First-principles data

When Cu_Si in Ni1 Si2 (space group Fm-3m) is calculated with PBEsol on r2SCAN geometries (remark: not checked against measurements), the solution energy of Cu relative to bulk Cu and bulk Si is -0.33 eV.
We ran RPBE on r2SCAN geometries on Be_Zr in Si2 Zr1 (space group Cmcm) (remark: not checked against measurements) and found that its solution energy of Be relative to bulk Be and bulk Zr is 4.02 eV.